GLLB-SC gives W2SSeTe2 (space group P3m1) (remark: doubtful) a conduction-band effective mass of 0.60 mₑ. LDA gives spinel Hf3N4 a conduction-band effective mass of 0.25 mₑ.